When a polycrystalline NiSi conductor line in the MnP structure with a 0.5 nm nonconducting liner (aspect ratio 2, 295 K, diffuse walls, grain length = line width) is calculated with LAK + a Boltzmann-Landauer line model (remark: not checked against measurements; some of the line model's inputs missed their lab checks; the grain boundaries' resistance may not be converged; the grain boundaries' resistance may depend on the cell), the line resistance per unit length at 8 nm trench width is 5060 Ω/μm, the line resistance per unit length at 10 nm trench width is 2560 Ω/μm, the line resistance per unit length at 15 nm trench width is 787 Ω/μm, the line resistance per unit length at 20 nm trench width is 354 Ω/μm and the line resistance per unit length at 50 nm trench width is 33.9 Ω/μm.
When a polycrystalline C11b MoSi2 interconnect line with a 1 nm nonconducting liner (trench twice as deep as wide, 295 K, diffuse walls, grain length a third of the conductor's width) is calculated with PBEsol + a Boltzmann-Landauer line model (remark: not checked against measurements; some of the line model's inputs missed their lab checks; the grain boundaries' resistance may depend on the cell; the grain boundaries' resistance may not be converged), the line resistance per unit length at 12 nm trench width is 34600 Ω/μm.
When a polycrystalline C11b WSi2 interconnect line with a 1 nm nonconducting liner (trench twice as deep as wide, 295 K, diffuse walls, grains as long as the conductor is wide) is calculated with LAK + a Boltzmann-Landauer line model (remark: not checked against measurements; some of the line model's inputs missed their lab checks; the grain boundaries' resistance may depend on the cell; the grain boundaries' resistance may not be converged; another form of a grain boundary would change it), the line resistance per unit length at 8 nm trench width is 42900 Ω/μm, the line resistance per unit length at 10 nm trench width is 19300 Ω/μm, the line resistance per unit length at 15 nm trench width is 4920 Ω/μm, the line resistance per unit length at 20 nm trench width is 1950 Ω/μm, the line resistance per unit length at 50 nm trench width is 122 Ω/μm and the line resistance per unit length at 12 nm trench width is 10300 Ω/μm.
When a polycrystalline rhodium line, fcc, with a 1 nm non-conducting liner (trench twice as deep as wide, 295 K, diffuse walls, grain length three times the conductor's width) is calculated with LAK + a Boltzmann-Landauer line model (remark: not checked against measurements; some of the line model's inputs missed their lab checks; the functionals differ widely on the bulk resistivity), the line resistance per unit length at 12 nm trench width is 412 Ω/μm.
When a polycrystalline CsCl-type RhAl interconnect line with a 2 nm nonconducting liner (trench twice as deep as wide, 295 K, diffuse walls, grains as long as the conductor is wide) is calculated with PBEsol + a Boltzmann-Landauer line model (remark: not checked against measurements; some of the line model's inputs missed their lab checks; the grain boundaries' resistance may not be converged), the line resistance per unit length at 10 nm trench width is 8330 Ω/μm, the line resistance per unit length at 15 nm trench width is 1690 Ω/μm, the line resistance per unit length at 20 nm trench width is 617 Ω/μm and the line resistance per unit length at 50 nm trench width is 35.7 Ω/μm.
We ran PBEsol + a Boltzmann-Landauer line model on a polycrystalline L12 Al3Sc interconnect line with a 1 nm nonconducting liner (aspect ratio 2, 295 K, diffuse walls, grain length = line width) (remark: not checked against measurements; some of the line model's inputs missed their lab checks; the grain boundaries' resistance may depend on the cell) and found that its line resistance per unit length at 8 nm trench width is 5700 Ω/μm, its line resistance per unit length at 10 nm trench width is 2650 Ω/μm, its line resistance per unit length at 15 nm trench width is 723 Ω/μm, its line resistance per unit length at 20 nm trench width is 305 Ω/μm, its line resistance per unit length at 50 nm trench width is 24.9 Ω/μm and its line resistance per unit length at 12 nm trench width is 1460 Ω/μm.
When a polycrystalline C54 TiSi2 interconnect line with no liner (aspect ratio 2, 295 K, diffuse walls, grain length = line width) is calculated with r2SCAN + a Boltzmann-Landauer line model (remark: not checked against measurements; some of the line model's inputs missed their lab checks), the line resistance per unit length at 8 nm trench width is 3760 Ω/μm, the line resistance per unit length at 10 nm trench width is 2030 Ω/μm, the line resistance per unit length at 15 nm trench width is 682 Ω/μm, the line resistance per unit length at 20 nm trench width is 321 Ω/μm and the line resistance per unit length at 50 nm trench width is 33.6 Ω/μm.
We ran LAK + a Boltzmann-Landauer line model on a polycrystalline fluorite NiSi2 interconnect line with a 1 nm nonconducting liner (trench twice as deep as wide, 295 K, diffuse walls, no grain boundaries) (remark: not checked against measurements; some of the line model's inputs missed their lab checks) and found that its line resistance per unit length at 12 nm trench width is 1050 Ω/μm.
When a polycrystalline bcc Mo interconnect line with a 2 nm nonconducting liner (trench twice as deep as wide, 295 K, diffuse walls, grains as long as the conductor is wide) is calculated with LAK + a Boltzmann-Landauer line model (remark: not checked against measurements; some of the line model's inputs missed their lab checks; the grain boundaries' resistance may not be converged), the line resistance per unit length at 10 nm trench width is 2810 Ω/μm, the line resistance per unit length at 15 nm trench width is 637 Ω/μm, the line resistance per unit length at 20 nm trench width is 255 Ω/μm and the line resistance per unit length at 50 nm trench width is 21.1 Ω/μm.
We ran PBEsol + a Boltzmann-Landauer line model on a polycrystalline bcc W interconnect line with no liner (trench twice as deep as wide, 295 K, diffuse walls, grains as long as the conductor is wide) (remark: not checked against measurements; some of the line model's inputs missed their lab checks) and found that its line resistance per unit length at 8 nm trench width is 2330 Ω/μm, its line resistance per unit length at 10 nm trench width is 1240 Ω/μm, its line resistance per unit length at 15 nm trench width is 404 Ω/μm, its line resistance per unit length at 20 nm trench width is 186 Ω/μm and its line resistance per unit length at 50 nm trench width is 17.8 Ω/μm.
We ran PBEsol + a Boltzmann-Landauer line model on a polycrystalline RuAl conductor line in the CsCl structure with a 2 nm nonconducting liner (aspect ratio 2, 295 K, diffuse walls, grain length = line width) (remark: not checked against measurements; some of the line model's inputs missed their lab checks; the grain boundaries' resistance may not be converged; a grain boundary is taken without spin, though a magnetic state lies lower; another form of a grain boundary would change it) and found that its line resistance per unit length at 10 nm trench width is 3340 Ω/μm, its line resistance per unit length at 15 nm trench width is 737 Ω/μm, its line resistance per unit length at 20 nm trench width is 290 Ω/μm and its line resistance per unit length at 50 nm trench width is 22.8 Ω/μm.
When a polycrystalline iridium line, fcc, with a 1 nm non-conducting liner (trench twice as deep as wide, 295 K, diffuse walls, no grain boundaries) is calculated with LAK + a Boltzmann-Landauer line model (remark: not checked against measurements; some of the line model's inputs missed their lab checks; the functionals differ widely on the bulk resistivity), the line resistance per unit length at 12 nm trench width is 385 Ω/μm.
When a polycrystalline θ-CuAl2 interconnect line with a 1 nm nonconducting liner (trench twice as deep as wide, 295 K, diffuse walls, grain length a third of the conductor's width) is calculated with r2SCAN + a Boltzmann-Landauer line model (remark: not checked against measurements; some of the line model's inputs missed their lab checks; the grain boundaries' resistance may not be converged), the line resistance per unit length at 12 nm trench width is 1660 Ω/μm.
We ran r2SCAN + a Boltzmann-Landauer line model on a polycrystalline hcp Ru interconnect line with a 0.5 nm nonconducting liner (aspect ratio 2, 295 K, diffuse walls, grain length = line width) (remark: not checked against measurements; some of the line model's inputs missed their lab checks; the functionals differ widely on the bulk resistivity; the grain boundaries' resistance may not be converged) and found that its line resistance per unit length at 8 nm trench width is 2000 Ω/μm, its line resistance per unit length at 10 nm trench width is 1050 Ω/μm, its line resistance per unit length at 15 nm trench width is 341 Ω/μm, its line resistance per unit length at 20 nm trench width is 161 Ω/μm and its line resistance per unit length at 50 nm trench width is 17.6 Ω/μm.
We ran r2SCAN + a Boltzmann-Landauer line model on a polycrystalline CsCl-type IrAl interconnect line with no liner (aspect ratio 2, 295 K, diffuse walls, grain length = line width) (remark: not checked against measurements; some of the line model's inputs missed their lab checks; the functionals differ widely on the bulk resistivity; the grain boundaries' resistance may not be converged) and found that its line resistance per unit length at 8 nm trench width is 10400 Ω/μm, its line resistance per unit length at 10 nm trench width is 5370 Ω/μm, its line resistance per unit length at 15 nm trench width is 1630 Ω/μm, its line resistance per unit length at 20 nm trench width is 703 Ω/μm and its line resistance per unit length at 50 nm trench width is 49.8 Ω/μm.
We ran PBEsol with spin–orbit coupling + a Boltzmann-Landauer line model on a polycrystalline gold line, fcc, with a 1 nm non-conducting liner (aspect ratio 2, 295 K, diffuse walls, grain length = line width) (remark: not checked against measurements; some of the line model's inputs missed their lab checks; the grain boundaries' resistance may not be converged; the grain boundaries' resistance may depend on the cell) and found that its line resistance per unit length at 8 nm trench width is 1870 Ω/μm, its line resistance per unit length at 10 nm trench width is 887 Ω/μm, its line resistance per unit length at 15 nm trench width is 251 Ω/μm, its line resistance per unit length at 20 nm trench width is 109 Ω/μm, its line resistance per unit length at 50 nm trench width is 9.60 Ω/μm and its line resistance per unit length at 12 nm trench width is 496 Ω/μm.
We ran r2SCAN + a Boltzmann-Landauer line model on a polycrystalline fcc Cu interconnect line with a 0.5 nm nonconducting liner (trench twice as deep as wide, 295 K, diffuse walls, grains as long as the conductor is wide) (remark: not checked against measurements; some of the line model's inputs missed their lab checks; the grain boundaries' resistance may not be converged; the grain boundaries' resistance may depend on the cell) and found that its line resistance per unit length at 8 nm trench width is 1000 Ω/μm, its line resistance per unit length at 10 nm trench width is 507 Ω/μm, its line resistance per unit length at 15 nm trench width is 154 Ω/μm, its line resistance per unit length at 20 nm trench width is 68.1 Ω/μm and its line resistance per unit length at 50 nm trench width is 6.08 Ω/μm.
We ran r2SCAN + a Boltzmann-Landauer line model on a polycrystalline silver line, fcc, with a 0.5 nm non-conducting liner (aspect ratio 2, 295 K, diffuse walls, grain length = line width) (remark: not checked against measurements; some of the line model's inputs missed their lab checks; the grain boundaries' resistance may not be converged; the grain boundaries' resistance may depend on the cell) and found that its line resistance per unit length at 8 nm trench width is 1170 Ω/μm, its line resistance per unit length at 10 nm trench width is 589 Ω/μm, its line resistance per unit length at 15 nm trench width is 177 Ω/μm, its line resistance per unit length at 20 nm trench width is 78.2 Ω/μm and its line resistance per unit length at 50 nm trench width is 6.78 Ω/μm.
We ran r2SCAN + a Boltzmann-Landauer line model on a polycrystalline NiAl conductor line in the CsCl structure with a 0.5 nm nonconducting liner (aspect ratio 2, 295 K, diffuse walls, grain length = line width) (remark: not checked against measurements; some of the line model's inputs missed their lab checks; the grain boundaries' resistance may not be converged; the grain boundaries' resistance may depend on the cell) and found that its line resistance per unit length at 8 nm trench width is 2240 Ω/μm, its line resistance per unit length at 10 nm trench width is 1150 Ω/μm, its line resistance per unit length at 15 nm trench width is 363 Ω/μm, its line resistance per unit length at 20 nm trench width is 167 Ω/μm and its line resistance per unit length at 50 nm trench width is 16.6 Ω/μm.